Simulation summary

According to transition-state theory on r2SCAN+rVV10 (no better than guessing on published processes), the initial uptake of bis(ethylbenzene)molybdenum after the inhibitor 3-hexyne (100 Pa; a layer with a one-molecule gap in each cell wherever it stays) on bare W(110) surface versus an amorphous Si3N4 surface with 4.3 NH2 per nm² and 4.3 NH per nm² (partial pressure of the precursor: 10 Pa) (remark: this method missed its lab check on sticking probabilities; first steps on ideal surfaces, not a film's selectivity; one patch of a glass that a learned potential made; the slab has a lower form; this approach missed its lab check on selectivity; uptake on Si3N4 is rough; uptake on W(110) is rough) has a log10 of the relative uptake rate on W(110) versus Si3N4 at 150 °C of 17.3, a log10 of the relative uptake rate on W(110) versus Si3N4 at 250 °C of 14.0 and a log10 of the relative uptake rate on W(110) versus Si3N4 at 350 °C of 11.8.
At the rev-vdW-DF2//PBE0-D3(BJ) level, the gas-phase reaction AlH2Br → AlHBr + H (remark: not checked against measurements) shows a Δ_rH(298 K) of 336.5 kJ/mol.
At the DFT (r2SCAN) level, P21/c-phase HfO2 with 75% Zr on cation sites, the dopants filling adjacent cation planes in turn, with the plane normal along the polar phase's b axis (Zr24Hf8O64 cell at its equilibrium lattice parameters) (remark: not checked against measurements) shows a relative energy (polar Pca2_1 phase = 0) of -52.9 meV per formula unit.
At the optB88-vdW//rev-vdW-DF2 level, Ta(HF)N* on the N-terminated ε-TaN(10-11) surface (remark: the same calculation in rev-vdW-DF2 missed its lab check; some starts fell apart, so it may be short-lived) shows a formation energy referenced to solid Ta and gas-phase HF, NH3 and H2 of -0.32 eV.
According to RPBE//rev-vdW-DF2, the carbon-depositing step CHCC* → CHC* + C* on the (211) face of iridium has an activation energy from the adsorbed reactant of 1.25 eV.
At the r2SCAN+rVV10 level, H2S adsorbed on bare rutile-phase SnO2(110) (coverage 0.78 per nm², reacted: split into SH (on Sn) and H (on O), 1 S-H bond opened) shows a length of the shortest adsorbate-to-surface S-Sn bond of 2.46 Å, a length of the shortest adsorbate-to-surface H-O bond of 0.98 Å and a shortest H-bond distance r(H···S), surface O-H donor of 2.34 Å.
According to binary-encounter-Bethe (BEB) theory on Hartree-Fock orbitals with an ωB97M-V threshold, gaseous SiF3(NH2) (name: aminotrifluorosilane) (remark: not checked against measurements) has a peak electron-impact total ionization cross section (TICS) of 7.06 Å² and an incident electron energy at maximum ionization cross section of 108 eV.
At the harmonic transition-state theory on r2SCAN+rVV10//rev-vdW-DF2 level, the reaction Rh(hfac)* + O* → Rh(CF3C(O)CC(CF3)O)* + OH* on Rh(111) (hfac: hexafluoroacetylacetonate) (remark: the same calculation in rev-vdW-DF2 missed its lab check on barriers; the slab's lower magnetic state isn't used) shows a log10(k_f/s⁻¹) at 200 °C, per site at unit coverages of -4.6, a log10(k_f/s⁻¹) at 300 °C, per site at unit coverages of -1.6, a log10(k_f/s⁻¹) at 400 °C, per site at unit coverages of 0.6 and a log₁₀(k_−1/s⁻¹), reverse step, per site with θ = 1 for each reacting adsorbate, T = 300 °C of -1.1.
At the r2SCAN+rVV10 level, tricarbonyl(1,3-cyclohexadiene)ruthenium adsorbed on Si(100)-(2×1), with one Cl on each dimer atom (coverage 0.85 × 10¹⁴ cm⁻², molecular state) shows a slab deformation energy of 0.00 eV, a deformation energy of the adsorbate of 0.00 eV, a ΔE_int of the deformed adsorbate and slab of -0.45 eV and a nonlocal dispersion contribution to the adsorption energy of -0.33 eV.
At the ωB97M-V/C-PCM//B3LYP-D4 level, the aqueous cleavage of the Si-O bond of Si(OH)2-O in the ring Si(OH)2O(Si(OH)2O)3 (a cluster model of SiO2) by HF2⁻ (explicit solvation by 3 further H2O, 1 mol dm⁻³ etchant, by an associative mechanism) (remark: this method missed its lab check; the change with temperature is unreliable) shows a common logarithm of the transition-state theory (TST) rate per bond per second in 1 molar etchant at 80 °C of 5.8.
According to ωB97X-D3(BJ), the product complex of the gas-phase reaction RuCp2 + Si(NH2)4 → Ru(NHSi(NH2)3)Cp + CpH (singlet; second reactant: a molecular model of an amino group; surface modeled: silicon nitride) has a d(H–C) for the bond formed by the reaction of 1.10 Å and a H-C MBO (bond formed on reaction) of 0.90.
According to r2SCAN+rVV10, the reaction Si-O + H2O → Si-OH + H-O of one molecule with one Si-O bond in porous OSG (SiCOH) with CH3/Si = 2/3 (Si27C18O45H54 cell) (at one 1.63 Å bond picked for a low product, with the attacked Si bonded to 3 O and 1 C, and the leaving O to 2 Si at an angle of 160° to the bond, before the molecule comes) (remark: the glass is a bond-switching model) has a net atomic charge on the attacked Si (Bader) of 3.16 e and a net atomic charge of the leaving O from Bader analysis of -1.66 e.